Task: estimate the r²SCAN result for Zr₃₆Au₁₆SiC₁₈P (No. 6).
Answer: energy of formation -0.78 eV per atom

Task: estimate the r2SCAN+rVV10 result for ZnIn₂As₂Te (No. 156).
Answer: energy of formation -0.41 eV per atom

Q: What does r²SCAN give for Sr₂Pd₂Pt (No. 71)?
A: The energy of formation is -0.72 eV per atom.

Q: What does r2SCAN+rVV10 give for ZnSbO3F (Pca21)?
A: The energy of formation is -1.84 eV per atom.